When Cu2HfSe3 in P2_1/m is calculated with r2SCAN (remark: doubtful), the electron effective mass is 0.86 m0.
We ran HISS on GaInAl2O6 in P-3m1 and found that its electron effective mass is 0.34 m0.
When Mg4ZnO5 in I4/m is calculated with vdW-DF3-opt2, the electron effective mass is 0.34 m0.
When SrLiAs in P-6m2 is calculated with MVS, the electron effective mass is 0.78 m0.
We ran PBEsol on CsLiTeBr4Cl2 in C2 and found that its electron effective mass is 1.49 m0.
When LuAuSSe in R-3m is calculated with r2SCAN+D4, the electron effective mass is 0.26 m0.
We ran LDA on LiYRhSb in F-43m and found that its electron effective mass is 0.41 m0.
We ran r2SCAN on Ag2CdGeS2Se2 in C2 and found that its electron effective mass is 0.11 m0.